AlIn2As2N (space group Imm2) by PET-OMat-S (machine-learned potential) → elastic Debye temperature θ_D 246.9 K